Calculated properties

Task: estimate the DFT-r2SCAN result for the Σ5 (110)/(7-10)[001] asymmetric tilt grain boundary in fcc Ir.
Answer: shortest iridium-iridium distance 2.42 angstrom